1. Ga2O3 with an amorphous structure, O atom (bonded to 3 Ga; 2.92 Å from the defect) at an O vacancy (charge +2; the missing O was bonded to 3 Ga; nearest metals Ga at 1.9 Å, Ga at 2.2 Å, Ga at 2.9 Å, Ga at 3.0 Å and Ga at 3.2 Å): LAK on r²SCAN geometries (remark: such values missed their lab check; a learned potential made the glass; includes a lasting rearrangement of the glass) ¹⁷O quadrupolar coupling constant C_Q 5.34 MHz
2. amorphous In-Ga-Zn oxide (In:Ga:Zn = 3:2:1), O atom (bonded to 1 In, 1 Ga and 2 Zn; to 1 Ga and 2 Zn without the defect; 3.76 Å from the defect) at an O vacancy holding one H (charge -1; as H on metal; the missing O was bonded to 1 In, 1 Ga and 2 Zn; nearest metals Ga at 1.8 Å, Zn at 1.8 Å, In at 2.4 Å, Zn at 2.4 Å and Ga at 2.6 Å): HSE06 on r²SCAN geometries (remark: such values missed their lab check; a learned potential made the glass; it may ionize in a larger cell; metals trap two of the electrons, and in HSE06 such forms are almost never as stable as charge +1) ¹⁷O quadrupolar coupling constant C_Q 4.15 MHz
3. amorphous In-Ga oxide (In:Ga = 3:1), O atom (bonded to 3 In; to 4 In without the defect; 2.66 Å from the defect) at an O vacancy holding one H (charge -1; as H on metal; the missing O was bonded to 3 In and 1 Ga; nearest metals In at 1.9 Å, In at 2.0 Å, Ga at 2.1 Å, In at 2.7 Å and Ga at 3.7 Å): DFT-r2SCAN (remark: such values missed their lab check; a learned potential made the glass; it may ionize in a larger cell; metals trap two of the electrons, and in HSE06 such forms are almost never as stable as charge +1) ¹⁷O quadrupolar coupling constant C_Q 6.74 MHz, electric field gradient asymmetry parameter 0.30
4. amorphous In-Ga oxide (In:Ga = 2:1), O atom (bonded to 1 In and 2 Ga at 1.83 to 2.15 Å) (the lower in coupling of 2 such), defect-free, quenched sample 7: LAK on r²SCAN geometries (remark: such values missed their lab check; a learned potential made the glass) ¹⁷O quadrupolar coupling constant C_Q -3.45 MHz
5. amorphous indium gallium oxide with an atomic In:Ga ratio of 1:2, O atom (bonded to 1 In and 2 Ga; 2.86 Å from the defect) at interstitial H (charge -1; as a hydroxyl; nearest metals Ga at 2.4 Å, Ga at 2.5 Å, Ga at 2.8 Å, In at 2.9 Å and In at 3.2 Å): DFT-r2SCAN (remark: such values missed their lab check; a learned potential made the glass; metals trap two of the electrons, and in HSE06 such forms are almost never as stable as charge +1; includes a lasting rearrangement of the glass) ¹⁷O quadrupolar coupling constant C_Q 5.42 MHz, electric field gradient asymmetry parameter 0.34
6. amorphous indium gallium oxide with an atomic In:Ga ratio of 1:5, O atom (bonded to 3 Ga; 3.51 Å from the defect) at interstitial H (charge +1; as a hydroxyl; nearest metals Ga at 2.4 Å, Ga at 2.5 Å, Ga at 2.7 Å, Ga at 2.7 Å and In at 3.5 Å): LAK on r²SCAN geometries (remark: such values missed their lab check; a learned potential made the glass; includes a lasting rearrangement of the glass) ¹⁷O quadrupolar coupling constant C_Q 4.64 MHz
7. a-InGaZnO (In:Ga:Zn = 2:1:3), O atom (bonded to 1 In and 3 Zn at 1.85 to 2.25 Å), defect-free, melt-quenched sample 5: LAK on r²SCAN geometries (remark: such values missed their lab check; a learned potential made the glass) ¹⁷O quadrupolar coupling constant C_Q 3.33 MHz
8. a-InGaZnO (In:Ga:Zn = 1:4:1), O atom (neighbours Ga at 1.86 Å (which has 4 O), Ga at 1.90 Å (4 O), Ga at 2.03 Å (5 O); 2.52 Å from the defect) at an O vacancy (charge +2; the missing O was bonded to 1 In and 2 Ga; nearest metals Ga at 2.6 Å, In at 2.6 Å, Ga at 2.8 Å, Ga at 3.0 Å and Ga at 3.2 Å): DFT-r2SCAN (remark: such values missed their lab check; a learned potential made the glass) ¹⁷O quadrupolar coupling constant C_Q 5.53 MHz, electric field gradient asymmetry parameter 0.49
9. a-InGaZnO (In:Ga:Zn = 2:3:1), O atom (bonded to 2 In, 1 Ga and 1 Zn; 2.47 Å from the defect) at an O vacancy holding two H (charge +2; as one H on metal and a hydroxyl; the missing O was bonded to 1 In and 2 Ga; nearest metals Ga at 1.9 Å, In at 2.1 Å, Ga at 2.5 Å, In at 3.1 Å and Ga at 3.5 Å): DFT-r2SCAN (remark: such values missed their lab check; a learned potential made the glass; the sign means little, as η is near 1) ¹⁷O quadrupolar coupling constant C_Q 2.23 MHz, electric field gradient asymmetry parameter 0.96
10. amorphous In-Ga-Zn oxide (In:Ga:Zn = 4:1:1), O atom (bonded to 2 In, 1 Ga and 1 Zn; 3.35 Å from the defect) at two interstitial H from a split H2 (charge 0; as one H on metal and a hydroxyl; the metals nearest to either H are In at 1.8 Å, In at 2.6 Å, In at 2.6 Å, In at 2.6 Å and In at 2.7 Å): HSE06 on r²SCAN geometries (remark: such values missed their lab check; a learned potential made the glass) ¹⁷O quadrupolar coupling constant C_Q 1.79 MHz
11. amorphous gallium zinc oxide with an atomic Ga:Zn ratio of 2:1, O atom (bonded to 1 Ga and 2 Zn; 2.76 Å from the defect) at an O vacancy holding two H (charge +2; as one H on metal and a hydroxyl; the missing O was bonded to 2 Ga and 2 Zn; nearest metals Ga at 1.7 Å, Ga at 2.3 Å, Zn at 2.4 Å, Zn at 2.5 Å and Ga at 3.5 Å): DFT-r2SCAN (remark: such values missed their lab check; a learned potential made the glass) ¹⁷O quadrupolar coupling constant C_Q -4.58 MHz, electric field gradient asymmetry parameter 0.89
12. amorphous indium zinc oxide with an atomic In:Zn ratio of 1:2, O atom (bonded to 1 In and 3 Zn; 3.17 Å from the defect) at interstitial H (charge -1; as a hydroxyl; nearest metals Zn at 2.2 Å, Zn at 2.5 Å, Zn at 2.6 Å, In at 2.8 Å and In at 2.9 Å): DFT-r2SCAN (remark: such values missed their lab check; a learned potential made the glass; it may ionize in a larger cell; metals trap two of the electrons, and in HSE06 such forms are almost never as stable as charge +1) ¹⁷O quadrupolar coupling constant C_Q 3.68 MHz, electric field gradient asymmetry parameter 0.65
13. amorphous InGaZnO4, O atom (bonded to 2 In, 1 Ga and 1 Zn; 3.97 Å from the defect) at interstitial H (charge +1; as a hydroxyl; nearest metals Ga at 2.3 Å, In at 2.5 Å, Zn at 2.5 Å, In at 2.8 Å and In at 3.4 Å): HSE06 on r²SCAN geometries (remark: such values missed their lab check; a learned potential made the glass; includes a lasting rearrangement of the glass) ¹⁷O quadrupolar coupling constant C_Q 2.28 MHz
14. amorphous In-Ga-Zn oxide (In:Ga:Zn = 1:3:6), O atom (bonded to 1 In and 2 Zn; 2.97 Å from the defect) at an O vacancy holding two H (charge +2; as one H on metal and a hydroxyl; the missing O was bonded to 2 Ga and 1 Zn; nearest metals Ga at 1.8 Å, Ga at 1.9 Å, Zn at 2.6 Å, Zn at 3.2 Å and Ga at 3.4 Å): LAK on r²SCAN geometries (remark: such values missed their lab check; a learned potential made the glass) ¹⁷O quadrupolar coupling constant C_Q 4.69 MHz
15. amorphous indium zinc oxide with an atomic In:Zn ratio of 1:5, O atom (bonded to 2 In and 2 Zn at 1.98 to 2.20 Å), defect-free, melt-quenched sample 3: r²SCAN with semicore states (remark: such values missed their lab check; a learned potential made the glass; the sign means little, as η is near 1) ¹⁷O quadrupolar coupling constant C_Q -2.86 MHz
16. amorphous gallium zinc oxide with an atomic Ga:Zn ratio of 5:1, O atom (bonded to 3 Ga; 3.60 Å from the defect) at an O vacancy with one H 2.1 Å away (charge -1; as H on metal; the missing O was bonded to 3 Ga; the metals nearest to the vacant site are Ga at 1.5 Å, Ga at 1.6 Å, Ga at 2.1 Å, Ga at 3.2 Å and Zn at 3.3 Å): HSE06 on r²SCAN geometries (remark: such values missed their lab check; a learned potential made the glass; metals trap two of the electrons) ¹⁷O quadrupolar coupling constant C_Q 5.74 MHz